DFT results

triclinic Au3IrOF4 (P-1, No. 2)
functional: r2SCAN+rVV10
ρ: 11.52 g cm⁻³
energy above the lowest-energy combination of other phases: 31 meV per atom
E_coh per atom: 3.77 eV/atom
density of states at the Fermi level: 0.20 per eV per atom

monoclinic FeV(BO3)2 (P2_1/c, No. 14)
functional: r2SCAN+U
magnetic moment: 0.0 Bohr magnetons per atom

trigonal In2HfGeTe6 (P-3, No. 147)
functional: PET-MAD, harmonic, on a structure that the potential relaxed and DFT didn't
lowest zone-center optical phonon frequency (MLIP, imaginary shown as negative): 7 cm⁻¹
highest Γ-point phonon frequency without LO-TO splitting (machine-learning potential): 283 cm⁻¹
phonon ω_min over cell-doubling q (ML potential, < 0 if imaginary): 4 cm⁻¹
most negative phonon frequency (MLIP, 0 if no imaginary modes): 0 cm⁻¹
highest phonon frequency from a machine-learned interatomic potential: 283 cm⁻¹
MLIP-predicted mean phonon wavenumber: 110 cm⁻¹

Rh4SbTe3 (Pm)
functional: r2SCAN
magnetic moment: 0.0 Bohr magnetons per atom